ScCu2LaO2Se2 (space group P4mm)
functional: r2SCAN
field gradient Vzz (La): 0.96 ×10²¹ V/m²
field gradient's asymmetry (La): 0.00
quadrupole coupling size (La): 4.78 MHz
highest NQR line (La): 1.02 MHz
field gradient Vzz (Cu): 1.82 ×10²¹ V/m²
field gradient's asymmetry (Cu): 0.68

Ta2UOS6Cl6 (space group P-1)
functional: r2SCAN+rVV10
elastic constant (C45): 0.6 GPa
elastic constant (C46): -0.6 GPa
elastic constant (C56): -1.7 GPa

V2GaBiS6 (space group P2_1/m)
functional: r2SCAN+rVV10
quadrupole coupling size (Ga): 15.3 MHz
highest NQR line (Ga): 8.81 MHz

BiSn3Zn4Ba2 (space group P-4m2)
functional: r2SCAN
electrons per atom (filled shells, Ba 5p): 6.0
band centre from the Fermi level (filled shells, Ba 5p): -14.08 eV
electrons per atom (filled shells, Zn 3d): 10
band centre from the Fermi level (filled shells, Zn 3d): -7.65 eV
electrons per atom (filled shells, Sn 5s): 1.7
band centre from the Fermi level (filled shells, Sn 5s): -7.41 eV

PrICl2 (space group P2_1/m)
functional: HSE06
remark: 4f levels left out
calculated band gap: 3.94 eV

C6Cl10 (space group P2_1/c)
functional: r2SCAN+rVV10
nearest neighbours (C–C): 1.35 Å
nearest neighbours (C–Cl): 1.70 Å

palladium diselenide (space group Pnnm)
functional: r2SCAN
states at the Fermi level per eV per atom of its element (Pd 4d): 0.65
states at the Fermi level per eV per atom of its element (Se 4p): 0.49

ReCuBa2O6 (space group R-3m)
functional: r2SCAN shifted to the HSE06 gap
calculated onset above band gap: 0.03 eV
onset of direct absorption at 10 per μm: 1.82 eV
direct absorption at 589 nm: 25 per μm
efficiency of an ideal solar cell 0.5 μm thick by direct absorption: 28.7 %